r²SCAN ΔSCF on r²SCAN+rVV10 geometries run on bare β-Si3N4(0001), F atom (in C2F3; bonded to C; F-C 1.31 Å) of reacted hexafluorobutadiene (split into C2F3 (on N and Si), C2F2 (on N and Si) and F (on Si)), coverage 0.67 per nm² (remark: not checked against measurements; the surface is metastable, as it has a lower form; other products may be lower; less sure, as electrons probably drifted into a level that the hole pulls down) finished: F 1s core-level shift vs. gas-phase C₄F₆ (F bonded to C, F–C bond length 1.35 Å) = -0.14 eV, final-state (screening) part of the F 1s shift (relative to F bonded to C in gaseous C4F6, F-C 1.35 Å) = -1.97 eV
PBEsol on HSE06 geometries run on zinc-blende GaP (F-43m), vacancy of Ga next to interstitial H, charge 0, spin 1, about C3v symmetry, nucleus: Ga with 4 P at 2.34 to 2.37 Å, 2.34 Å from the atom with the most spin, mean of 3 alike (remark: the isotropic part lacks core polarization) finished: ⁶⁹Ga isotropic hyperfine coupling = -14.0 MHz, b(⁶⁹Ga) (axial hf term, A∥ = a + 2b) = -0.55 MHz
optB88-vdW//rev-vdW-DF2 run on surface reaction MoO₂Cl₂(ads) + B(ads) → MoO₂Cl(ads) + BCl(ads) on Mo(321) bearing 16.2 preadsorbed B per nm², 1.11 nm² cell (remark: the same calculation in rev-vdW-DF2 missed its lab check on clean surfaces' barriers; the barrier may be far too high, as the path may not begin at the reactant's lowest pose; the surface itself rearranges; the layer rearranges into a higher form than its reference, and a lower one may exist; the search may have missed a lower arrangement of the layer; the clean surface's value is doubtful) finished: transition-state energy relative to that on the clean surface, both referenced to the gas phase = 2.99 eV
PBEsol ΔSCF on r²SCAN+rVV10 geometries run on α-cristobalite SiO₂(101) with OSiMe3 and OH coverages of 2.4 and 2.4 nm⁻², C atom (in a molecule with no bond to the surface; bonded to 3 H and C; one of 6 alike) of intact adsorbed W(NtBu)2(NMe2)2, coverage 0.61 per nm² (remark: its lab check passed, but had no case like this; one of several forms of this termination) finished: C 1s core-level binding energy (CLBE, from the surface's pre-adsorption vacuum level, aligned to one measured peak) = 289.23 eV
PBEsol on r²SCAN+rVV10 geometries run on substrate-free ZrO₂ film 8 cation layers thick, cut parallel to the (112) plane of the tetragonal P42/nmc crystal, indexed on a 3.6 × 3.6 × 5.2 Å cell, with 1 × (O replaced by 2 F) on each face per 37 Å² cell (remark: not checked against measurements; the bare film is only metastable; it may have no barrier to the lower form; only metastable) finished: substitution energy per O replaced with 2 F, relative to the clean slab, with HF as reactant and H₂O as by-product (negative if exothermic) = -2.899 eV
r²SCAN ΔSCF on r²SCAN+rVV10 geometries run on clean surface of Al₂O₃ in the amorphous phase, surface Al atom (bonded to 4 O; 2.4 Å below the adsorbate-free surface's top heavy atom) beside reacted ZrCl4 (split into Cl3Zr (on Al and O) and Cl (on Al)), coverage 0.90 per nm² (remark: its lab check passed, but had no case like this; one small patch, and a learned potential made the glass; its calibration, in a metal, may not carry over; other products may be lower) finished: Al 2p3/2 core-level binding energy (CLBE, from the surface's pre-adsorption vacuum level, aligned to one measured peak) = 80.43 eV
rev-vdW-DF2 run on Me-amd adsorbed on Co(0001), Me-amd: N,N'-dimethylacetamidinate finished: minimum adsorbate–surface N–Co distance = 1.95 Å, longest C-N bond length in the adsorbate = 1.47 Å, C–C bond length in the adsorbate = 1.50 Å
optB88-vdW//rev-vdW-DF2 run on the reaction AlHCl* → AlH* + Cl* on Al/Ru-terminated RuAl(110) (remark: this method puts whole depositions too far uphill) finished: reaction energy at infinite separation of the adsorbed species = 0.69 eV
rev-vdW-DF2 run on otherwise H-terminated Si(110), band of the umbrella of GeH3 bonded to Si (mixed with the umbrella of GeH3 bonded to Ge; one mode per cell) at the reacting site after the step Ge2H6(g) → GeH3* + GeH3* (at two bonded surface atoms (bare Si and bare Ge)), 1.3 nm² cell (remark: the product may have lower forms) finished: vibrational frequency in the harmonic approximation = 763 cm-1
DD-RSH-CAM run on cubic InAl₃P₄ (P4̄3m), Feᵢ, an ordered alloy (remark: a lower state may be missing; less sure for a partly filled d or f shell; this method missed its lab check) finished: (+2/+1) level relative to the valence band maximum = 1.62 eV, (+2/+1) level's depth below the conduction band minimum = 0.93 eV, (+1/0) level relative to the valence band maximum = 2.46 eV, (+1/0) level's depth below the conduction band minimum = 0.09 eV
RPBE on rescaled r²SCAN geometries run on NbSi2 (P6222), interstitial O, under 1 bar of O2, if no compound forms (remark: not checked against measurements) finished: log₁₀ ceq (dissolved O atoms per host atom, T = 100 °C) = -7.1, log₁₀ ceq (dissolved O atoms per host atom, T = 400 °C) = -6.1, log₁₀ ceq (dissolved O atoms per host atom, T = 800 °C) = -5.5
rev-vdW-DF2 on r²SCAN+rVV10 geometries run on P-doped amorphous SiO2 (PSG) with eight Si atoms for every P atom (simulation cell Si₃₂P₄O₇₄), reaction Si-O + H2S → Si-SH + H-O of one molecule with one Si-O bond, at one 1.61 Å bond picked as typical, with the attacked Si bonded to 4 O, and the leaving O to 2 Si at an angle of 158° to the bond (remark: the same calculation in r2SCAN+rVV10 missed its lab check on reaction energies; the glass is a bond-switching model) finished: ΔEr with respect to the isolated gas molecule and the empty glass host (exothermic if < 0) = 0.96 eV